{"compound": "Pt₃Ta", "space_group": "Pmmn, no. 59", "system": "Zn-for-Pt substitution (Zn(Pt)) (site 2 of 2), with 16.7% zinc", "method": "DFT-LDA", "DOS within ~0.4 eV of EF [states/eV per atom]": 0.462}
{"compound": "TiZrHfN₃", "space_group": "P3m1, no. 156", "method": "DFT (PBEsol)", "DOS within ~0.4 eV of EF [states/eV per atom]": 0.336}
{"compound": "copper cobalt sulfide", "space_group": "I4₁/amd, no. 141", "system": "neutral Co on the Cu site (Co(Cu)), 28-atom simulation cell", "method": "DFT-LDA", "DOS within ~0.4 eV of EF [states/eV per atom]": 0.553}
{"compound": "NbTiB₂", "space_group": "Amm2, no. 38", "system": "Mg-for-Ti substitution (Mg(Ti)), substituted fraction x = 1/7", "method": "DFT (PBEsol)", "remark": "doubtful: it relaxed to a cell whose proportions differ from the given one's by over 8%", "DOS within ~0.4 eV of EF [states/eV per atom]": 0.404}
{"compound": "Zn₂CaSb₂", "space_group": "P3̄m1, no. 164", "system": "Bi-for-Ca substitution (Bi(Ca)), substituted fraction x = 1/6", "method": "DFT (PBE)", "DOS within ~0.4 eV of EF [states/eV per atom]": 0.156}
{"compound": "filled skutterudite Fe₄LaP₁₂", "system": "neutral La on the Fe site (La(Fe)), 34-atom simulation cell", "method": "DFT (PBEsol)", "DOS within ~0.4 eV of EF [states/eV per atom]": 0.152}
{"compound": "B2 NiAl", "space_group": "Pm-3m", "method": "DFT (PBE)", "DOS within ~0.4 eV of EF [states/eV per atom]": 0.442}
{"compound": "PdPt₂IrSi₄", "space_group": "Pm, no. 6", "method": "DFT (PBE)", "DOS within ~0.4 eV of EF [states/eV per atom]": 0.246}